{"formula": "OsOI2", "sg": "#71", "xc": "HSE06+D3(BJ)", "DOS within ~0.2 eV of EF [states/eV per atom]": 0.234, "mean magnitude of the group velocity on the Fermi surface [10⁵ m/s]": 8.176}
{"formula": "Pb2CuS3", "sg": "#71", "xc": "DFT (PBEsol)", "formation energy per atom [eV atom⁻¹]": -0.36}
{"formula": "Cs4SeTe", "sg": "#123", "xc": "PET-MAD-S 1.6 (machine-learned potential)", "remark": "without LO-TO splitting", "top zone-centre optical mode [1/cm]": 90}
{"formula": "MgLaPtGe2", "sg": "I-4m2", "xc": "PET-OMat-S (machine-learned potential)", "single-crystal elastic constant C44 [GPa]": 53.93, "ν_VRH": 0.272, "longitudinal sound velocity vl (polycrystalline) [km s⁻¹]": 4.336, "polycrystalline transverse sound velocity [km s⁻¹]": 2.428, "ΘD (elastic) [K]": 294.5}
{"formula": "Lu5InWO12", "sg": "#1", "xc": "HSE12+SOC", "calculated Eg^dir [eV]": 4.786}
{"formula": "ScZn3AlO6", "sg": "R3m", "xc": "r2SCAN meta-GGA", "εs": 11.3}
{"formula": "RuAgZn2", "sg": "P4/mmm", "xc": "MACE-MPA-0 (machine-learned potential)", "single-crystal elastic constant C44 [GPa]": 89.08, "ν_VRH": 0.321, "longitudinal sound velocity vl (polycrystalline) [km s⁻¹]": 4.714, "polycrystalline transverse sound velocity [km s⁻¹]": 2.420, "ΘD (elastic) [K]": 329.6}
{"formula": "WV2N", "sg": "C2/m", "xc": "PET-OMat-S (machine-learned potential)", "bulk elastic modulus [GPa]": 256}